## tetragonal Au$_4$Zn$_2$Al (I4/mmm)
HSE06 results
calculated band-gap energy: 0.00 eV

## tetragonal Ca$_2$AgSn (P4/mmm)
HISS results
calculated band-gap energy: 0.00 eV

## trigonal Mg$_2$ZnSSe$_2$ (P3m1)
r2SCAN results
calculated band-gap energy: 2.55 eV

## MgCd3S2Te2 (Pm)
vdW-DF3-opt1 results
calculated band-gap energy: 0.48 eV

## rhombohedral CIN (R3m), pressure: 3 GPa
LDA results
calculated band-gap energy: 3.24 eV

## orthorhombic Hf$_2$ZrTiN$_4$ (Pmmm)
HSE06 results
calculated band-gap energy: 0.00 eV

## rhombohedral GeSb$_2$Se$_4$ (R$\bar{3}$m)
HSE06 results
calculated band-gap energy: 0.42 eV

## SrMgS2O8 (R-3), +3% biaxial strain in the (0001) plane
r2SCAN results
calculated band-gap energy: 6.80 eV

## hexagonal Fe$_3$Cu$_3$Sb$_2$As (P$\bar{6}$)
optB88-vdW results
remark: not the ground state
calculated band-gap energy: 0.00 eV

## monoclinic Rb$_2$Li$_2$Cd$_2$Se$_3$S (C2)
HSE06 results
calculated band-gap energy: 2.57 eV

## trigonal Cd$_2$Zn$_2$S$_3$Se (P3m1)
HSE06 results
calculated band-gap energy: 1.84 eV

## rhombohedral Pb$_4$SnSe$_2$Te$_3$ (R3m), -3% (0001) biaxial strain
r2SCAN results
remark: doubtful: the gap is so narrow that the bands may be crossed or inverted
calculated band-gap energy: 0.02 eV